Bi3Na4SbSe8 (R-3m) by PBE+rVV10L (remark: doubtful: it includes the strain energy of another functional's geometry) -> energy of mixing from NaBiSe2 and NaSbSe2 in the Fd-3m structure 0.814 meV/atom